{"formula": "a-In–Ga–Zn–O with cation ratio In:Ga:Zn = 1:1:4", "case": "In atom (bonded to 4 O; 4.00 Å from the defect) at interstitial H (charge -1; as H on metal; nearest metals Zn at 1.6 Å, Zn at 1.7 Å, Ga at 3.0 Å, Ga at 3.1 Å and Zn at 3.6 Å)", "xc": "r2SCAN", "remark": "not checked against measurements; a learned potential made the glass; usually not the lowest form at this charge; without the cell's charged background, about 0.2 eV higher per unit of positive charge; with the core hole its sign may differ", "initial-state In 1s core-level shift (CLS) from the mean In binding energy in the defect-free film [eV]": 0.14, "initial-state contribution to the In 1s binding energy shift, referenced to the same atom with no defect present [eV]": 0.09}
{"formula": "C₂H₂ adsorbed on the Al/Rh-terminated (110) surface of RhAl precovered with Al at 15.8 nm⁻²", "case": "slab area 1.01 × 10⁻¹⁴ cm² per cell", "xc": "RPBE//rev-vdW-DF2", "remark": "the same calculation in rev-vdW-DF2 missed its lab check on clean surfaces; the surface itself rearranges", "binding energy to the surface (negative if bound) [eV]": -1.09, "E_ads − E_ads(clean surface), positive if weaker [eV]": 0.61}